Q: What does r2SCAN with spin-orbit coupling give for Cu2ZnSiTeSe3 (space group Cm)?
A: The electronic band gap Eg at the r²SCAN+SOC level is 0.63 eV.

Task: estimate the r2SCAN with spin-orbit coupling result for zinc-blende BePo (space group F-43m).
Answer: electronic band gap Eg at the r²SCAN+SOC level 1.19 eV